{"compound": "iron distannide (FeSn2)", "space_group": "Fddd", "method": "DFT (r2SCAN)", "transverse acoustic velocity v_T in polycrystalline form [km/s]": 2.216, "Debye temperature from elastic constants [K]": 272.2}